DFT results

anatase hafnia (I4$_1$/amd, tetragonal) by SevenNet-l3i5 (machine-learned potential) → energy difference ΔE with respect to the fluorite structure -87.06 meV per atom
ZrO2 (Pca21) by DFT-LDA (remark: doubtful: it includes the strain energy of another functional's geometry) → energy difference ΔE with respect to the fluorite structure -22.97 meV per atom